formula  symmetry  functional  result
Sr2NiCu3Si2  P3m1, #156  r²SCAN  Bader volume averaged over Sr sites 20.4 Å3; Bader volume averaged over Ni sites 17.6 Å3; Bader volume averaged over Cu sites 17.2 Å3; Bader volume averaged over Si sites 21.8 Å3
NaAlSiO4  Pca21  r²SCAN  Bader volume averaged over Na sites 9.0 Å3; Bader volume averaged over Al sites 3.5 Å3; Bader volume averaged over Si sites 2.7 Å3; Bader volume averaged over O sites 19.0 Å3
Zr2FeGe  P21/m, #11  r²SCAN  Bader volume averaged over Zr sites 15.6 Å3; Bader volume averaged over Fe sites 18.9 Å3; Bader volume averaged over Ge sites 22.9 Å3
Ba3BiPd2O9  C2/c, #15  r²SCAN  Bader volume averaged over Ba sites 22.8 Å3; Bader volume averaged over Bi sites 13.2 Å3; Bader volume averaged over Pd sites 11.0 Å3; Bader volume averaged over O sites 13.0 Å3
CePO4  P21/c, #14  r2SCAN+U  Bader volume averaged over Ce sites 17.0 Å3; Bader volume averaged over P sites 2.7 Å3; Bader volume averaged over O sites 14.0 Å3
K2AgNp2Se6  P-1  r2SCAN+rVV10  Bader volume averaged over K sites 22.1 Å3; Bader volume averaged over Ag sites 20.0 Å3; Bader volume averaged over Np sites 20.0 Å3; Bader volume averaged over Se sites 36.9 Å3
Sc8Al  I4/mmm, #139  r²SCAN  Bader volume averaged over Sc sites 21.0 Å3; Bader volume averaged over Al sites 37.4 Å3
Sc6Ge2AsSe3  C2/m  r²SCAN  Bader volume averaged over Sc sites 11.4 Å3; Bader volume averaged over Ge sites 30.4 Å3; Bader volume averaged over As sites 30.0 Å3; Bader volume averaged over Se sites 30.0 Å3
orthorhombic BiVO4  -  r²SCAN  Bader volume averaged over Bi sites 16.9 Å3; Bader volume averaged over V sites 7.0 Å3; Bader volume averaged over O sites 14.0 Å3
YFeGe2  Pnma, #62  r²SCAN  Bader volume averaged over Y sites 15.6 Å3; Bader volume averaged over Fe sites 14.2 Å3; Bader volume averaged over Ge sites 21.3 Å3
MgAg3Ga6  Cmc21, #36  r²SCAN  Bader volume averaged over Mg sites 6.6 Å3; Bader volume averaged over Ag sites 20.1 Å3; Bader volume averaged over Ga sites 19.1 Å3
BaCo(CO3)F2  P63, #173  r2SCAN+U  Bader volume averaged over Ba sites 22.8 Å3; Bader volume averaged over Co sites 9.6 Å3; Bader volume averaged over C sites 2.8 Å3; Bader volume averaged over O sites 12.6 Å3; Bader volume averaged over F sites 13.8 Å3
DyNi4Cd  F-43m, #216  r²SCAN  Bader volume averaged over Dy sites 14.5 Å3; Bader volume averaged over Ni sites 13.2 Å3; Bader volume averaged over Cd sites 16.8 Å3
AcCdSi  Imma, #74  r²SCAN  Bader volume averaged over Ac sites 27.7 Å3; Bader volume averaged over Cd sites 27.9 Å3; Bader volume averaged over Si sites 24.3 Å3
Ru4GaAl3  Pmmm  r²SCAN  Bader volume averaged over Ru sites 20.2 Å3; Bader volume averaged over Ga sites 10.9 Å3; Bader volume averaged over Al sites 5.0 Å3
PrC6N9  Cmcm, #63  r²SCAN  Bader volume averaged over Pr sites 17.2 Å3; Bader volume averaged over C sites 7.2 Å3; Bader volume averaged over N sites 18.5 Å3
KSrYCl6  P-31c, #163  r2SCAN+rVV10  Bader volume averaged over K sites 21.9 Å3; Bader volume averaged over Sr sites 19.0 Å3; Bader volume averaged over Y sites 13.9 Å3; Bader volume averaged over Cl sites 37.2 Å3
Cs4Tc6Se13  C2/c, #15  r2SCAN+rVV10  Bader volume averaged over Cs sites 37.3 Å3; Bader volume averaged over Tc sites 13.5 Å3; Bader volume averaged over Se sites 31.3 Å3
Ca3Ga4Al4  Immm, #71  r²SCAN  Bader volume averaged over Ca sites 14.4 Å3; Bader volume averaged over Ga sites 29.9 Å3; Bader volume averaged over Al sites 16.2 Å3
BaRhS2  Cmcm, #63  r2SCAN+rVV10  Bader volume averaged over Ba sites 26.0 Å3; Bader volume averaged over Rh sites 20.1 Å3; Bader volume averaged over S sites 25.8 Å3
Ca2IrPt3Sn4  P-4m2, #115  r²SCAN  Bader volume averaged over Ca sites 14.5 Å3; Bader volume averaged over Ir sites 24.9 Å3; Bader volume averaged over Pt sites 27.2 Å3; Bader volume averaged over Sn sites 20.5 Å3
KNa2TlI4  P2/m, #10  r2SCAN+rVV10  Bader volume averaged over K sites 22.4 Å3; Bader volume averaged over Na sites 10.5 Å3; Bader volume averaged over Tl sites 33.5 Å3; Bader volume averaged over I sites 55.8 Å3
Sc3SiN2  P63/mmc, #194  r²SCAN  Bader volume averaged over Sc sites 9.6 Å3; Bader volume averaged over Si sites 25.4 Å3; Bader volume averaged over N sites 14.3 Å3
Hf3Cu4Ge4  Immm, #71  r²SCAN  Bader volume averaged over Hf sites 14.5 Å3; Bader volume averaged over Cu sites 13.0 Å3; Bader volume averaged over Ge sites 18.5 Å3